Computed values

compound & case & theory & shortest bonded Ce–F distance [Å] & maximum Ce–F bond length [Å] & Ce–O distance to the hydroxido ligand [Å] & shortest cerium–water bond length [Å] & max. cerium–water bond length r(Ce–O_w) [Å] \\
\hline
[CeF₃(OH)(H₂O)₃] in water & pentagonal bipyramidal, singlet & B3LYP-D4/C-PCM with no outer waters & 2.142 & 2.155 & 2.144 & 2.547 & 2.597 \\